DFT results

MnTe5 in No. 65 was studied in PBEsol (remark: not the ground state), where its magnetization M equals 0.63 μ_B/atom.
Mn2Ir2Co2GaSi in No. 115 (ε_biax = -0.75% in the (001) plane) was studied in PBEsol, where its lattice parameter a equals 4.074 Å, its lattice parameter c equals 5.917 Å, its mass per unit volume equals 12.01 g/cc, its mean NN distance equals 2.497 Å, its smallest first-neighbour distance of manganese equals 2.476 Å and its longest Mn–X distance (X = first-shell neighbor) equals 2.560 Å.
SO3 in P-421c (at 2 GPa) was studied in r²SCAN+D3(BJ), where its lattice parameter a equals 9.019 Å, its lattice parameter c equals 4.702 Å, its mass per unit volume equals 2.781 g/cc, its mean NN distance equals 1.453 Å and its avg. NN distance at the S site (4 neighbors) equals 1.513 Å. Experiment gives SO3 (γ, Pna21) at ambient pressure a density of 2.29 g/cm³.
Within PBEsol+D3(BJ), RbAgSiBr6 in P312 is found to have a me* of 0.66 mₑ.